At the r²SCAN level, H incorporated on the O sublattice in monoclinic ZrO₂ (threefold-coordinated O site, +1 charge state) shows a distance from H to Zr (the nearest Zr) of 2.12 Å, a stretching force constant between H and Zr (the nearest Zr) of 1.6 eV/Å², a distance from H to Zr (the 2nd nearest Zr) of 2.18 Å, a stretching force constant between H and Zr (the 2nd nearest Zr) of 0.3 eV/Å², a distance from H to Zr (the 3rd nearest Zr) of 2.20 Å and a stretching force constant between H and Zr (the 3rd nearest Zr) of 0.2 eV/Å².